DFT results

- Ga4AlSb5 (Imm2): PBEsol lowest zone-center optical phonon frequency (negative if imaginary) 44.29 cm-1
- CaZn<sub>2</sub>Cu<sub>3</sub> (Cmmm, no. 65): PBEsol density of states within about 0.4 eV of the Fermi energy 0.435 states/eV per atom
- HfWO<sub>4</sub> (Cmmm, no. 65), (010) slab, 14.0 Å film: r2SCAN density of states within about 0.2 eV of the Fermi energy 0.706 states/eV per atom
- ScAuGa (P6<sub>3</sub>mc, no. 186): PBE cell length a 4.450 Å, c 6.519 Å, volumetric mass density 9.256 g/cm^3, mean nearest-neighbour distance 2.710 Å, smallest interatomic separation 2.583 Å
- HfTiO4 (I-4m2), (100) surface, 5.8 Å film: LDA electron affinity χ 4.36 eV
- Ba2Sr2Hf3ZrO12 (P4mm): PBE (remark: doubtful) hole effective mass (harmonic mean over directions) 1.221 m_e
- PdNb2S6 (C2/m), sheet, 2 layers: rev-vdW-DF2 workfunction 5.80 eV
- LaAgF4 (R-3m), neutral Ag vacancy, 24-atom cell: PBEsol (remark: doubtful) total spin magnetic moment of the cell 1 Bohr magnetons, maximum local spin moment 0.227 Bohr magnetons
- Sr<sub>3</sub>ZrTi<sub>2</sub>O<sub>9</sub> (P-3m1, no. 164): PBEsol (remark: doubtful) hole effective mass (harmonic mean over directions) 1.166 m_e
- ScInO3 (R-3), (0001) surface, 4.7 Å film: MACE-MPA-0 (machine-learned potential) E<sub>surf</sub> 1.34 J m⁻²
- Ge<sub>2</sub>CO<sub>2</sub> (I-4m2, no. 119), 2D slab, 2 layers: PBE+D3(BJ) cleavage energy 0.38 J m⁻²
- Ag (Fm-3m, no. 225), (111) slab, 11.7 Å film: PBEsol E<sub>surf</sub> 0.96 J m⁻²; vs experiment: Ag (Fm-3m): mean surface energy = 1.14 J/m² (crystal-vapour)
- Ca<sub>2</sub>NI (R-3m, no. 166), (11-20) slab, 5.6 Å film: RPBE IP 3.02 eV
- Ti<sub>4</sub>Al<sub>2</sub>CN (P-3m1, no. 164): AM05 density of states within about 0.4 eV of the Fermi energy 0.420 states/eV per atom
- GeSi2N4 (Cc), neutral Si-on-Ge antisite, 28-atom cell: PBEsol computed widest DOS gap near the Fermi level E<sub>F</sub> 3.410 eV, computed energy gap between occupied and unoccupied states 3.410 eV
- TaMoSe<sub>4</sub> (P-6m2, no. 187), Bi substituting for Ta, 1 in 4: rev-vdW-DF2 density of states within about 0.4 eV of the Fermi energy 0.271 states/eV per atom